First-principles data

At the rev-vdW-DF2 level, the reaction MoCp(CO)2(NO)* → Mo(cyclo[CCHCHCHCH])(CO)2(NO)* + H* on Mo(110) precovered with 9.1 CO per nm² (1.75 nm² surface supercell) (remark: this method missed its lab check on clean surfaces' barriers; the barrier may be too high, as the path starts above the reactants' lowest state; the layer rearranges into a higher form than its reference, and a lower one may exist; any barrier to entering the layer is left out) shows an E<sub>TS</sub> relative to the gas-phase reactant of -2.30 eV.
At the optB88-vdW//rev-vdW-DF2 level, the dissociation of adsorbed CH<sub>3</sub>CH<sub>2</sub>OH into adsorbed CH<sub>3</sub>CH<sub>2</sub>O and H on the Ru(0001) surface precovered with 1.9 MeCp ligands per nm² (1.59 nm² surface supercell) (remark: the same calculation in rev-vdW-DF2 missed its lab check on clean surfaces' barriers; any barrier to entering the layer is left out) shows an E<sub>TS</sub> relative to the gas-phase reactant of -0.25 eV.
At the rev-vdW-DF2 level, the reaction BH3* → BH2* + H* on Rh(111) precovered with 11.9 F per nm² (1.01 nm² cell) (remark: this method missed its lab check on clean surfaces' barriers; any barrier to entering the layer is left out) shows an E<sub>TS</sub> relative to the gas-phase reactant of -0.75 eV.